| crystal | symmetry | functional | min. Ag–1NN distance [Å] | longest Ag–neighbour distance in the first coordination sphere [Å] |
|---|---|---|---|---|
| Ag2PdNiO4 | P2/m, monoclinic | r2SCAN | 2.099 | 2.167 |